DFT results

BaMgIn2Ge (space group Imm2, orthorhombic) / GGA-PBEsol / polycrystalline longitudinal sound velocity: 3.429 km/s / polycrystalline transverse sound velocity: 1.802 km/s / elastic Debye temperature θD: 200.7 K
Ta2TiN3 (space group Cm, monoclinic) / GGA-PBEsol / polycrystalline longitudinal sound velocity: 7.176 km/s / polycrystalline transverse sound velocity: 4.278 km/s / elastic Debye temperature θD: 648.6 K
TiZrZn2 (space group Fm-3m, cubic) / MACE-MPA-0 (machine-learned potential) / polycrystalline longitudinal sound velocity: 4.781 km/s / polycrystalline transverse sound velocity: 2.400 km/s / elastic Debye temperature θD: 311.2 K
ZrTi3Zn2N2 (space group Pm, monoclinic) / GGA-PBEsol / polycrystalline longitudinal sound velocity: 6.241 km/s / polycrystalline transverse sound velocity: 3.396 km/s / elastic Debye temperature θD: 474.5 K
NaAuTe (space group F-43m, cubic) / GGA-PBEsol / polycrystalline longitudinal sound velocity: 3.234 km/s / polycrystalline transverse sound velocity: 1.679 km/s / elastic Debye temperature θD: 192.8 K
Y6SbAs3Se2 (space group C2, monoclinic) / GGA-PBEsol / polycrystalline longitudinal sound velocity: 5.026 km/s / polycrystalline transverse sound velocity: 2.959 km/s / elastic Debye temperature θD: 336.9 K
CoNiCu8 (space group P2/m) / GGA-PBEsol / polycrystalline longitudinal sound velocity: 5.382 km/s / polycrystalline transverse sound velocity: 2.705 km/s / elastic Debye temperature θD: 404.8 K
Ti6ZnSi (space group Pm-3) / PET-OMAD-S (machine-learned potential) / polycrystalline longitudinal sound velocity: 6.196 km/s / polycrystalline transverse sound velocity: 3.405 km/s / elastic Debye temperature θD: 456.3 K
Ti2Ge2O7 (space group C2/m, monoclinic) / GGA-PBEsol / polycrystalline longitudinal sound velocity: 6.973 km/s / polycrystalline transverse sound velocity: 3.392 km/s / elastic Debye temperature θD: 497.8 K
Hf3ZrN (space group Pm-3m) / PET-OMAD-S (machine-learned potential) / polycrystalline longitudinal sound velocity: 4.242 km/s / polycrystalline transverse sound velocity: 2.214 km/s / elastic Debye temperature θD: 281.8 K
CoInO4 (space group P2_1/c, monoclinic) / GGA-PBEsol / polycrystalline longitudinal sound velocity: 6.010 km/s / polycrystalline transverse sound velocity: 3.467 km/s / elastic Debye temperature θD: 523.9 K
K4SeS3 (space group P3m1, trigonal) / GGA-PBEsol / polycrystalline longitudinal sound velocity: 3.685 km/s / polycrystalline transverse sound velocity: 2.117 km/s / elastic Debye temperature θD: 225.1 K
Cu2GaAlSe3S (space group P1, triclinic) / GGA-PBEsol / polycrystalline longitudinal sound velocity: 4.873 km/s / polycrystalline transverse sound velocity: 2.525 km/s / elastic Debye temperature θD: 307.4 K
NaCa4B3N6 (space group Im-3m) / PET-OMat-S (machine-learned potential) / polycrystalline longitudinal sound velocity: 7.437 km/s / polycrystalline transverse sound velocity: 4.303 km/s / elastic Debye temperature θD: 592.7 K
CaNiPt2Al2 (space group Cmmm, orthorhombic) / GAM / polycrystalline longitudinal sound velocity: 4.962 km/s / polycrystalline transverse sound velocity: 2.897 km/s / elastic Debye temperature θD: 371.7 K
B2 PdAl / PET-OMAD-S (machine-learned potential) / polycrystalline longitudinal sound velocity: 5.344 km/s / polycrystalline transverse sound velocity: 2.605 km/s / elastic Debye temperature θD: 360.8 K
ScPd4Au (space group F-43m, cubic) / SevenNet-0 (machine-learned potential) / polycrystalline longitudinal sound velocity: 4.216 km/s / polycrystalline transverse sound velocity: 1.858 km/s / elastic Debye temperature θD: 242.2 K
Y2AuPd (space group Fm-3m, cubic) / PET-MAD-S 1.6 (machine-learned potential) / polycrystalline longitudinal sound velocity: 3.692 km/s / polycrystalline transverse sound velocity: 1.827 km/s / elastic Debye temperature θD: 216.9 K
Hf5Zr3O4 (space group Cm, monoclinic) / GGA-PBEsol / polycrystalline longitudinal sound velocity: 5.372 km/s / polycrystalline transverse sound velocity: 3.135 km/s / elastic Debye temperature θD: 418.5 K
RbCd2BO3BrCl (space group R3, rhombohedral) / HISS / polycrystalline longitudinal sound velocity: 3.336 km/s / polycrystalline transverse sound velocity: 1.670 km/s / elastic Debye temperature θD: 187.5 K
V3CuAg (space group Cmcm) / GGA-PBEsol / polycrystalline longitudinal sound velocity: 5.574 km/s / polycrystalline transverse sound velocity: 2.648 km/s / elastic Debye temperature θD: 373.0 K
KNaN2Cl (space group C2/m, monoclinic) / GGA-PBEsol / polycrystalline longitudinal sound velocity: 4.267 km/s / polycrystalline transverse sound velocity: 2.369 km/s / elastic Debye temperature θD: 290.6 K
Cs2KTl3I6 (space group Cm) / GGA-PBEsol / polycrystalline longitudinal sound velocity: 1.998 km/s / polycrystalline transverse sound velocity: 1.003 km/s / elastic Debye temperature θD: 93.62 K
FrLiHgTeSe (space group C222_1, orthorhombic) / GGA-PBEsol / polycrystalline longitudinal sound velocity: 2.333 km/s / polycrystalline transverse sound velocity: 1.285 km/s / elastic Debye temperature θD: 135.9 K